Computed values

| crystal | symmetry | case | theory | density of states within about 0.2 eV of the Fermi level [states/eV per atom] |
|---|---|---|---|---|
| CoNiB2 | Amm2 | (010) surface plane, 7.2 Å thin film | PBEsol | 0.594 |
| SrPtGe3 | I4mm | (100) surface, 4.5 Å film | PBEsol | 0.678 |